## vanadium carbide VC in No. 225, under uniaxial tension along [100], all other stress components relaxed
r²SCAN results
remark: past the first instability in r2SCAN
shortest interatomic distance d(V–C) at the highest stress for pairs that were neighbours before straining: 2.02 Å
maximum V–C bond length at peak stress (bonds as defined in the unstrained crystal): 2.43 Å